Calculated properties

harmonic transition-state theory on optB88-vdW//rev-vdW-DF2 run on conversion of surface-bound H2O to surface-bound OH and one H adatom on Rh(111) with acac preadsorbed at an areal density of 1.9 nm⁻², 1.57 nm² cell, acac: acetylacetonate (remark: the same calculation in rev-vdW-DF2 missed its lab check on clean surfaces' barriers; any barrier to entering the layer is left out) finished: common logarithm of the reaction probability per surface collision from the gas phase at 300 °C, layer blocking not included = -4.0